1. cyclic C(CF3)CHC(CF3)OSiHO adsorbed on the Cu(111) surface: rev-vdW-DF2 (remark: this method missed its lab check) formation energy relative to HF(g), CH4(g), H2O(g), SiH4(g) and H2(g) 7.90 eV
2. RhCl2 adsorbed on Rh(211) precovered with 5.6 CO per nm², 1.07 nm² cell: rev-vdW-DF2 (remark: this method missed its lab check on clean surfaces) formation energy referenced to solid Rh and gas-phase HCl and H2 -1.94 eV, ΔE_ads relative to the clean surface (positive = weaker adsorption) 0.48 eV
3. Ta(NH3)I_ad on N-term. ε-TaN(10-11): r2SCAN+rVV10//rev-vdW-DF2 (remark: the same calculation in rev-vdW-DF2 missed its lab check) formation energy relative to Ta(s), HI(g), NH3(g) and H2(g) -2.95 eV
4. oxygen vacancy occupied by one hydrogen atom in low-density amorphous InGaZnO4 (ρ = 5.53 g/cm³), mean over 3 sites with 1 Ga + 2 Zn around the site, Fermi level at the conduction band minimum, against ½O2 and ½H2: HSE06 (remark: a learned potential made the glass; not checked against measurements) energy of formation for charge state +1 2.85 eV
5. one N atom replacing one O atom in amorphous In-Ga-Zn oxide (In:Ga:Zn atomic ratio 2:3:1), at an O site originally bonded to Ga at 1.86 Å, In at 2.05 Å, Ga at 2.23 Å, Fermi level at the conduction band minimum, against ½N2 and ½O2: HISS (remark: a learned potential made the glass; not checked against measurements, and a related check on crystals missed; one site in one model; may include the glass's own relaxation) energy of formation for charge state +1 5.70 eV, energy of formation for charge state -1 3.18 eV
6. star-C4 adsorbed on Si-terminated Mo3Si(110), star-C4: three bare carbon atoms around a fourth: RPBE//rev-vdW-DF2 (remark: the same calculation in rev-vdW-DF2 missed its lab check; the surface itself rearranges) formation energy relative to CH4(g) and H2(g) 9.69 eV
7. SiBr3 on Si-terminated tetragonal WSi2(112): optB88-vdW//rev-vdW-DF2 (remark: the same calculation in rev-vdW-DF2 missed its lab check) reaction energy to form it from the gases HBr, SiH4 and H2 -3.76 eV
8. CH3CH2O/Ir(111) adsorption system: RPBE//rev-vdW-DF2 (remark: the same calculation in rev-vdW-DF2 missed its lab check) reaction energy to form it from the gases CH4, H2O and H2 2.64 eV
9. CH3CH2CHC/Ni(111) adsorption system: optB88-vdW//rev-vdW-DF2 (remark: the same calculation in rev-vdW-DF2 missed its lab check) formation energy relative to CH4(g) and H2(g) 2.93 eV
10. interstitial F in amorphous Ga-Zn oxide (Ga:Zn = 1:1), at a site where it rests at charge -1 as a fluoride ion, with F bonded to Zn at 1.96 Å, Ga at 1.98 Å, Zn at 2.22 Å, Fermi level at the conduction band minimum, against ½F2: DD-PBE0 (remark: a learned potential made the glass; not checked against measurements; one site in one model) energy of formation for charge state -1 -3.81 eV
11. N_O defect in a-Ga-Zn-O (Ga/Zn = 1/5), at an O site originally bonded to Zn at 1.85 Å, Zn at 1.94 Å, Zn at 2.02 Å, Zn at 2.44 Å, Fermi level at the conduction band minimum, against ½N2 and ½O2: HISS (remark: a learned potential made the glass; not checked against measurements, and a related check on crystals missed; a single hole may be bound too weakly; one site in one model; includes a lasting rearrangement of the glass) energy of formation for charge state 0 4.26 eV
12. CHCHCHCHCH on Si-terminated MnP-type RhSi(011), axes b < a < c: r2SCAN+rVV10//rev-vdW-DF2 (remark: the same calculation in rev-vdW-DF2 missed its lab check) formation energy relative to CH4(g) and H2(g) 5.97 eV
13. CCCHCC adsorbed on Al/Ni-terminated NiAl(110): RPBE//rev-vdW-DF2 (remark: the same calculation in rev-vdW-DF2 missed its lab check) formation energy relative to CH4(g) and H2(g) 9.96 eV
14. HCO adsorbate on Ni-terminated δ-Ni2Si(100) (lattice axes b < a < c): optB88-vdW//rev-vdW-DF2 (remark: the same calculation in rev-vdW-DF2 missed its lab check) reaction energy to form it from the gases CH4, H2O and H2 1.38 eV
15. self-trapped holes (a peroxide at charge +2) in amorphous Ga2O3, on atoms within a few Å of an O site at the top of the valence band, originally bonded to Ga at 1.81 Å, Ga at 1.90 Å, Ga at 1.94 Å, Fermi level at the conduction band minimum, against the perfect film: HISS (remark: a learned potential made the glass; not checked against measurements, and a related check on crystals missed; a single hole may be bound too weakly; one site in one model; includes a lasting rearrangement of the glass) energy of formation for charge state +1 3.24 eV
16. intact N2 molecule in the interstitial space of amorphous In–Ga–Zn oxide (In/Ga/Zn = 3/2/1), mean over sites beside voids, Fermi level at the conduction band minimum, against N2 gas: HISS (remark: a learned potential made the glass; not checked against measurements; without dispersion) energy of formation for charge state 0 1.42 eV